DFT results

Task: estimate the r2SCAN+rVV10 result for CF on amorphous SiO2 with 4.1 OH/nm² (associative (non-dissociative) adsorption at 0.69 nm⁻²) (remark: one small patch, and a learned potential made the glass; the surface is metastable, as it has a lower form; at best metastable, as a reacted form is lower in r2SCAN+rVV10).
Answer: shortest nonbonded distance from C of the adsorbed species to O of the substrate surface 2.15 Å and maximum adsorption-induced C–F bond length change 0.006 Å